Computed values

reaction [Ga(H$_2$O)$_6$]³⁺ + H$_2$P$_2$O$_7$²⁻ ⇌ [Ga(H$_2$P$_2$O$_7$)(H$_2$O)$_4$]⁺ + 2 H$_2$O in aqueous solution, ligand, in any protonation state: pyrophosphate | PBE0-D3(BJ)/SMD//B3LYP-D4 with 12 explicit outer waters (remark: the same calculation in ωB97M-V/SMD missed its lab check; the method's mean absolute error on like measurements is 2.2 log units) | lg K for complex formation at 25 °C: 6.7
the aqueous equilibrium [Fe(H2O)6]³⁺ + C3H2O4²⁻ ⇌ [Fe(C3H2O4)(H2O)4]⁺ + 2 H2O, ligand, in any protonation state: malonate | ωB97M-V/SMD//B3LYP-D4 with 12 explicit outer waters (remark: this method missed its lab check; the method's mean absolute error on like measurements is 1.8 log units) | lg K for complex formation at 25 °C: 12.4 | Δ$_r$G⦵(25 °C): -70.7 kJ mol⁻¹
the aqueous equilibrium [Hg(H2O)6]²⁺ + C3H3N2⁻ ⇌ [Hg(C3H4N2)(OH)(H2O)]⁺ + 4 H2O, ligand, in any protonation state: pyrazole | DLPNO-CCSD(T)/CBS//B3LYP-D4 plus ωB97M-V/SMD solvation with no outer waters (remark: the same calculation in ωB97M-V/SMD missed its lab check; the method's mean absolute error on like measurements is 9.5 log units) | lg K for complex formation at 25 °C: 33.3
ligand exchange reaction [Fe(H$_2$O)$_6$]³⁺ + C$_3$H$_6$NO$_2$⁻ → [Fe(C$_3$H$_7$NO$_2$)(OH)(H$_2$O)$_4$]²⁺ + H$_2$O in water, ligand, in any protonation state: L-alaninate | ωB97M-V/SMD//B3LYP-D4 with 12 explicit outer waters (remark: this method missed its lab check; the method's mean absolute error on like measurements is 1.8 log units) | lg K for complex formation at 25 °C: 8.8 | Δ$_r$G⦵(25 °C): -50.3 kJ mol⁻¹
the aqueous equilibrium [In(H2O)6]³⁺ + H2PO4⁻ ⇌ [In(H2PO4)(H2O)5]²⁺ + H2O, ligand, in any protonation state: phosphate | PBE0-D3(BJ)/SMD//B3LYP-D4 with no outer waters (remark: the same calculation in ωB97M-V/SMD missed its lab check; the method's mean absolute error on like measurements is 8.8 log units) | lg K for complex formation at 25 °C: 10.0
aqueous complexation reaction [Co(H$_2$O)$_6$]3+ + C$_3$H$_4$N$_2$ = [Co(C$_3$H$_4$N$_2$)(H$_2$O)$_5$]3+ + H$_2$O, ligand, in any protonation state: pyrazole | DLPNO-CCSD(T)/CBS//B3LYP-D4 plus ωB97M-V/SMD solvation with no outer waters (remark: the same calculation in ωB97M-V/SMD missed its lab check; the method's mean absolute error on like measurements is 9.5 log units) | lg K for complex formation at 25 °C: 8.4
aqueous equilibrium [Sn(H2O)6]⁴⁺ + Cl⁻ ⇌ [SnCl(H2O)5]³⁺ + H2O | ωB97M-V/C-PCM//B3LYP-D4 with no outer waters (remark: the same calculation in ωB97M-V/SMD missed its lab check) | lg K for complex formation at 25 °C: 28.7
substitution of NH$_3$ for H$_2$O in aqueous [Fe(H$_2$O)$_6$]²⁺ to form [Fe(NH$_3$)(H$_2$O)$_5$]²⁺ | ωB97M-V/SMD//B3LYP-D4 with 12 explicit outer waters (remark: this method missed its lab check; the method's mean absolute error on like measurements is 1.8 log units) | lg K for complex formation at 25 °C: 3.7 | Δ$_r$G⦵(25 °C): -20.9 kJ mol⁻¹
the aqueous equilibrium [Cu(HO2)2(H2O)3] + HO2⁻ ⇌ [Cu(HO2)3(H2O)2]⁻ + H2O, ligand, in any protonation state: peroxide | r2SCAN-D4/SMD//B3LYP-D4 with 12 explicit outer waters (remark: the same calculation in ωB97M-V/SMD missed its lab check; the method's mean absolute error on like measurements is 1.9 log units) | lg K for complex formation at 25 °C: 0.5
reaction [Ag(H$_2$O)$_5$]⁺ + C$_3$H$_3$N$_2$⁻ ⇌ [Ag(C$_3$H$_4$N$_2$)(OH)] + 4 H$_2$O in aqueous solution, ligand, in any protonation state: imidazole | r2SCAN-D4/SMD//B3LYP-D4 with no outer waters (remark: the same calculation in ωB97M-V/SMD missed its lab check; the method's mean absolute error on like measurements is 8.8 log units; a structure keeps a stray imaginary mode) | lg K for complex formation at 25 °C: 16.8
the aqueous equilibrium [SnCl2(H2O)4]²⁺ + Cl⁻ ⇌ [SnCl3(H2O)3]⁺ + H2O | ωB97M-V/C-PCM//B3LYP-D4 with no outer waters (remark: the same calculation in ωB97M-V/SMD missed its lab check) | lg K for complex formation at 25 °C: 21.4
ligand exchange reaction [Ga(H$_2$O)$_6$]³⁺ + C$_6$H$_4$N$_3$⁻ → [Ga(C$_6$H$_5$N$_3$)(OH)(H$_2$O)$_4$]²⁺ + H$_2$O in water, ligand, in any protonation state: benzotriazole | LC-ωPBE-D3(BJ)/SMD//B3LYP-D4 with no outer waters (remark: the same calculation in ωB97M-V/SMD missed its lab check; the method's mean absolute error on like measurements is 8.8 log units) | lg K for complex formation at 25 °C: 17.9
aqueous complex formation ([Sn(H$_2$O)$_5$]^2+ + C$_2$H$_3$O$_2$^- = [Sn(C$_2$H$_4$O$_2$)(OH)(H$_2$O)$_2$]^+ + 2 H$_2$O), ligand, in any protonation state: acetate | LC-ωPBE-D3(BJ)/SMD//B3LYP-D4 with no outer waters (remark: the same calculation in ωB97M-V/SMD missed its lab check; the method's mean absolute error on like measurements is 8.8 log units) | lg K for complex formation at 25 °C: 11.4
the aqueous equilibrium [In(H2O)6]³⁺ + C4H2O4²⁻ ⇌ [In(C4H3O4)(OH)(H2O)4]⁺ + H2O, ligand, in any protonation state: maleate | ωB97M-V/SMD//B3LYP-D4 with 12 explicit outer waters plus a DLPNO-CCSD(T) correction found without them (remark: the same calculation in ωB97M-V/SMD missed its lab check; the method's mean absolute error on like measurements is 2.3 log units) | lg K for complex formation at 25 °C: 7.1
the aqueous equilibrium [NbF6]⁻ + F⁻ ⇌ [NbF7]²⁻ | LC-ωPBE-D3(BJ)/SMD//B3LYP-D4 with no outer waters (remark: the same calculation in ωB97M-V/SMD missed its lab check; the method's mean absolute error on like measurements is 8.8 log units) | lg K for complex formation at 25 °C: 5.4
the aqueous equilibrium [Ga(H2O)6]³⁺ + CH4N2S ⇌ [Ga(CH4N2S)(H2O)5]³⁺ + H2O, ligand, in any protonation state: thiourea | r2SCAN-D4/SMD//B3LYP-D4 with 12 explicit outer waters (remark: the same calculation in ωB97M-V/SMD missed its lab check; the method's mean absolute error on like measurements is 1.9 log units; a structure keeps a stray imaginary mode) | lg K for complex formation at 25 °C: -3.4